Computed values

When P6$_3$/mmc C(0001) deposited on I$\bar{4}$2d CaGeN$_2$(110) is calculated with r²SCAN+rVV10 with HSE06 band edges (remark: this method failed a lab check: a barrier's change between two metals on one substrate), the Schottky barrier to the conduction band is 3.47 eV and the Schottky barrier to the valence band is 0.539 eV.